GFN1-xTB (tight binding) run on Bi3Se4Br in C2/m, uniaxially strained by -0.8% along [010] finished: energy relative to the unstrained cell = 0.326 meV/atom, uniaxial stress, positive in tension = -0.527 GPa
r2SCAN+rVV10 run on GST124 in R3m finished: volume = 31.2 Å³/atom
SevenNet-0 (machine-learned potential) run on Sn2HfZrO6 in R3m finished: elastic constant C44 = 28.21 GPa, Poisson's ratio (Hill average) = 0.322, longitudinal speed of sound in a polycrystal = 4.659 km/s, transverse speed of sound in a polycrystal = 2.388 km/s, elastic Debye temperature = 323.2 K
GGA-PBE run on CdZnS2 in P3m1, P3m1 order with 12% unlike pairs finished: formation energy = -0.71 eV/atom
r²SCAN run on CaCO3 in Ama2, at 10 GPa finished: calculated smallest direct gap = 5.649 eV
rev-vdW-DF2 run on MgPbF4 in Pmn21 (remark: doubtful) finished: electron effective mass = 1.60 m_e
PBE+D3(BJ) run on ordered HfS0.5Se1.5 in P3m1, (0001) plane strained biaxially by -2% finished: energy relative to the unstrained cell = 9.219 meV/atom, mean in-plane stress, positive in tension = -2.954 GPa
GGA-PBE run on Co6Pd in C2/m finished: density of states within about 0.2 eV of the Fermi level = 1.028 states/eV per atom, spin polarisation near the Fermi level = -72.90 %, largest spin moment on one atom = 1.759 μB
LDA run on ScAg2 in I4/mmm finished: density of states within about 0.2 eV of the Fermi level = 0.404 states/eV per atom, mean Fermi velocity = 5.150 10⁵ m/s
PBE+D3(BJ) run on SnPtS3Se in P3m1 finished: volume = 21.1 Å³/atom
r²SCAN run on ordered PtGe0.25Si0.75 in R3m finished: calculated band gap = 0.00 eV
GGA-PBE run on MoMnO4 in Cmmm finished: density = 5.538 g/cm³, mean distance to the nearest neighbour = 1.959 Å, lattice constant a = 6.488 Å, lattice constant b = 6.783 Å, lattice constant c = 2.928 Å, mean distance from the Mo site to its 6 nearest neighbours = 1.978 Å [experiment: MoMnO4 (α, C2/m): density 4.05 g/cm³ (297 K, pycnometry)]
PET-OMAD-S (machine-learned potential) run on La2Ag4ZnAl in R-3m finished: volume = 21.7 Å³/atom
mBJ run on ordered ScIn0.5Ga0.5O3 in P-3m1 finished: electron effective mass = 0.41 m_e
PET-OMAD-S (machine-learned potential) run on Ti3Ta2 in P3m1 finished: bulk modulus = 141 GPa
GGA-PBEsol run on K2CuBiCl6 in Fm-3m finished: volume = 27.6 Å³/atom